Calculated properties

RPBE//r²SCAN+rVV10 predicts that the reaction O-SiMe2(NMe2)* + H2O → O-SiMe2(OH)* + HNMe2 (co-reactant's ligand exchange; following O-H* + SiMe2(NMe2)2 → O-SiMe2(NMe2)* + HNMe2; the grafted Si is bonded to one O of the surface) on hydroxyl-covered α-Al2O3(0001) surface bearing 15.3 bridging OH groups nm⁻² (periodic surface cell, 1.37 nm²) (remark: not checked against measurements) has an E_ads before reaction (negative = bound) of -0.24 eV, a net reaction energy including product desorption, from separated reactants to separated products of -0.72 eV, an energy of the separated products relative to the separated reactants, at the best site found of -0.93 eV, an energy of the adsorbed products relative to the separated reactants, before desorption of -0.63 eV and a product desorption energy of -0.09 eV. r2SCAN meta-GGA predicts that a Zn atom (bonded to 4 O at 1.89 to 2.09 Å) in a-InGaZnO (In:Ga:Zn = 1:3:2) (pristine, quenched model 4) (remark: such values missed their lab check; a learned potential made the glass) has a ⁶⁷Zn NMR quadrupolar coupling parameter C_Q of 22.6 MHz and an asymmetry ηQ of the quadrupole coupling tensor of 0.53.